{"formula": "Nb₃AtBr₇", "sg": "#156", "xc": "r2SCAN+rVV10", "volume [Å³ per atom]": 28.4}
{"formula": "HfRh3Si2", "sg": "C2/m", "xc": "DFT (r2SCAN)", "volume [Å³ per atom]": 14.9}
{"formula": "RbY(SO4)2", "sg": "P-3", "xc": "DFT (r2SCAN)", "calculated least direct gap [eV]": 6.48}
{"formula": "SrSnVF₆", "sg": "#163", "xc": "r2SCAN+U", "net magnetic moment [μB per atom]": 0.33}
{"formula": "KNaNpSe3", "sg": "P21/m", "xc": "r2SCAN+rVV10", "nearest neighbours (Np–Se) [Å]": 2.69, "nearest neighbours (Na–Se) [Å]": 2.94, "nearest neighbours (K–Se) [Å]": 3.17}
{"formula": "RhSi2O(PO4)3", "sg": "P321", "xc": "DFT (r2SCAN)", "shear modulus [GPa]": 42.2, "Young's modulus [GPa]": 97.4, "Poisson ratio": 0.15, "density [g/cm³]": 3.05, "hydrostatic bulk modulus [GPa]": 46.3, "universal anisotropy index": 0.08}
{"formula": "Al7BN8", "sg": "Cm", "xc": "DFT (r2SCAN)", "elastic constant (C44) [GPa]": 140, "elastic constant (C55) [GPa]": 128, "elastic constant (C66) [GPa]": 128, "elastic constant (C15) [GPa]": 1.9, "elastic constant (C25) [GPa]": 10.0, "elastic constant (C35) [GPa]": -5.5}
{"formula": "C₁₈H₁₂FNO₃", "sg": "#2", "xc": "r2SCAN+rVV10", "energy above hull [meV/atom]": 281, "cohesive energy [eV/atom]": 5.35, "density [g/cm³]": 1.62}
{"formula": "Y₃Rh₂Al₉", "sg": "#71", "xc": "DFT (r2SCAN)", "states at the Fermi level per eV per atom of its element (Y 4d)": 0.42, "states at the Fermi level per eV per atom of its element (Rh 4d)": 0.40, "states at the Fermi level per eV per atom of its element (Al 3p)": 0.17}
{"formula": "Na₅TbMo₄O₁₆", "sg": "#88", "xc": "DFT (r2SCAN)", "nearest neighbours (Mo–O) [Å]": 1.74, "nearest neighbours (Na–O) [Å]": 2.29, "nearest neighbours (Tb–O) [Å]": 2.37}
{"formula": "elpasolite cesium sodium lanthanum bromide", "sg": "#225", "xc": "r2SCAN+rVV10 shifted to the HSE06 gap", "onset of direct absorption at 10 per μm [eV]": 5.70, "direct absorption at 589 nm [per μm]": 0.00, "efficiency of an ideal solar cell 0.5 μm thick by direct absorption [%]": 0.0}
{"formula": "HfMnAl₂", "sg": "#123", "xc": "DFT (r2SCAN)", "states at Fermi level with spin-orbit coupling [per eV per atom]": 0.37, "cohesive energy with spin-orbit coupling [eV/atom]": 4.47}